{"compound": "Ca4IrO6 (calcium iridium oxide)", "space_group": "R-3c, #167", "system": "substitutional rhodium impurity at the iridium site (Rh_Ir), 1/4 substitution", "method": "DFT-PBEsol", "net spin moment of the cell [μB]": 4, "largest spin moment on one atom [μB]": 0.588}
{"compound": "BeH2 (beryllium hydride)", "space_group": "I-42d, #122", "system": "neutral missing hydrogen atom (V_H), supercell size: 48 atoms", "method": "v2-sregTM", "net spin moment of the cell [μB]": 0.998, "largest spin moment on one atom [μB]": 0.179}
{"compound": "LiCaGaN2 (lithium calcium gallium nitride)", "space_group": "P2_1/c, #14", "system": "substitutional cobalt impurity at the lithium site (Co_Li), with 25% cobalt", "method": "BLYP", "net spin moment of the cell [μB]": 2, "largest spin moment on one atom [μB]": 1.642}
{"compound": "AuAsS4", "space_group": "P-1, #2", "system": "neutral antisite gold on the sulfur sublattice (Au_S) (site 3 of 4), supercell size: 36 atoms", "method": "rVV10", "net spin moment of the cell [μB]": 1, "largest spin moment on one atom [μB]": 0.163}
{"compound": "MgPtO3 (magnesium platinum oxide)", "space_group": "R3c, #161", "system": "substitutional indium impurity at the magnesium site (In_Mg), 1/8 substitution", "method": "SCAN", "remark": "doubtful: the moment doesn't fit the electron count, so bands are partly filled on this k-mesh", "net spin moment of the cell [μB]": 0.587, "largest spin moment on one atom [μB]": 0.057}
{"compound": "YSeF", "space_group": "P21/m", "system": "Sb substituting for Se (site 4 of 4), 1 in 16", "method": "DFT-r2SCAN", "net spin moment of the cell [μB]": 1, "largest spin moment on one atom [μB]": 0.426}
{"compound": "KH3Cu2P2O8F2", "space_group": "C2/m", "system": "neutral H vacancy (2-fold site), 36-atom cell", "method": "DFT-HSE06", "net spin moment of the cell [μB]": 5, "largest spin moment on one atom [μB]": 0.861}
{"compound": "PdTl2F6", "space_group": "P-3m1", "system": "Pb substituting for Tl, 1 in 6", "method": "DFT-r2SCAN", "net spin moment of the cell [μB]": 1, "largest spin moment on one atom [μB]": 0.221}
{"compound": "CsCr5Se8 (cesium chromium selenide)", "space_group": "C2/m, #12", "system": "neutral missing chromium atom (V_Cr) (site 3 of 3), supercell size: 28 atoms", "method": "DFT-r2SCAN", "net spin moment of the cell [μB]": 24, "largest spin moment on one atom [μB]": 3.148}
{"compound": "Rb2As3 (rubidium arsenide)", "space_group": "Fmmm, #69", "system": "neutral missing arsenic atom (V_As) (site 2 of 2), supercell size: 30 atoms", "method": "r²SCAN+rVV10", "net spin moment of the cell [μB]": 1, "largest spin moment on one atom [μB]": 0.155}
{"compound": "MgSO4", "space_group": "Pmn2_1, #31", "system": "substitutional silver impurity at the magnesium site (Ag_Mg), 1/4 substitution", "method": "AM05", "net spin moment of the cell [μB]": 0.929, "largest spin moment on one atom [μB]": 0.420}
{"compound": "ScIn2N3 (scandium indium nitride)", "space_group": "Immm, #71", "system": "neutral missing indium atom (V_In), supercell size: 30 atoms", "method": "DFT-r2SCAN", "net spin moment of the cell [μB]": 3, "largest spin moment on one atom [μB]": 0.401}
{"compound": "PdLi2TeO6", "space_group": "R3, #146", "system": "substitutional bromine impurity at the tellurium site (Br_Te), 1/4 substitution", "method": "r²SCAN+rVV10", "net spin moment of the cell [μB]": 1, "largest spin moment on one atom [μB]": 0.208}
{"compound": "CuBC4N4", "space_group": "P-43m", "system": "Mo substituting for Cu, 1 in 4", "method": "HSE12s", "net spin moment of the cell [μB]": 1, "largest spin moment on one atom [μB]": 0.347}
{"compound": "In3Al2N5 (indium aluminum nitride)", "space_group": "I-4m2, #119", "system": "neutral missing aluminum atom (V_Al), supercell size: 50 atoms", "method": "TASK", "net spin moment of the cell [μB]": 3, "largest spin moment on one atom [μB]": 0.483}
{"compound": "M-type GdTaO4", "space_group": "C2/c", "system": "Cr substituting for Ta, 1 in 4", "method": "DFT-PBEsol", "net spin moment of the cell [μB]": 29, "largest spin moment on one atom [μB]": 6.886}